Calculated properties

TiO(NO3)2 (C2/c), (110) face
functional: r2SCAN+U+rVV10
surface energy γ: 0.1 J/m^2